Computed values

Compound & Space group & System & Functional & Result \\
\hline
Na$_3$AsSe$_3$ & P2$_1$3 & substitutional sulfur impurity at the selenium site, 1-in-12 replacement & PBEsol0 & theoretical largest eigenvalue gap in the neighborhood of the Fermi level 3.675 eV; theoretical energy of the lowest unoccupied state relative to the highest occupied state 3.675 eV \\
magnesium cadmium zinc oxide Mg$_2$CdZnO$_4$ & R3m & (11$\bar{2}$0)-oriented surface, 4.7 Å thick film & vdW-DF & EA 4.03 eV \\